Calculated properties

Mg₆SSe₂Te₃ (#6) was studied in LDA, where its electron effective mass equals 0.17 m_e.